formula	space group	theory	bare conduction-electron plasma energy Ep [eV]	smallest eigenvalue of the unscreened plasma frequency tensor [eV]	−ε′/ε″ (633 nm)	solar absorptance αs (opaque) [%]	luminous transmittance T_lum for a 10 nm thin film [%]	energy width ΔE of the hyperbolic window [eV]
Pt2Cu5	C2/c	r²SCAN	5.17	4.46	0.59	32	25	0.00